Simulation summary

## V5Ag (Cmmm, No. 65)
LDA results
density of states within about 0.2 eV of the Fermi level: 0.966 states/eV per atom

## Ti3MoIr2 (Cmmm, No. 65), under biaxial strain of -1% in the (001) plane
PBEsol results
density of states within about 0.2 eV of the Fermi level: 0.454 states/eV per atom
energy relative to the unstrained cell: 3.043 meV/atom
mean in-plane stress, positive in tension: -3.271 GPa

## Au5Si (P-62m, No. 189)
HSE06 results
density of states within about 0.2 eV of the Fermi level: 0.280 states/eV per atom

## Hf3Ru2Pd (P4/mmm, No. 123)
r2SCAN+rVV10 results
density of states within about 0.2 eV of the Fermi level: 0.565 states/eV per atom